Calculated properties

Br8K3PbTl3 [R-3m] by r²SCAN+rVV10 → EFG V_zz (Pb) 0.69 ×10²¹ V/m², asymmetry parameter of the electric field gradient at Pb 0.00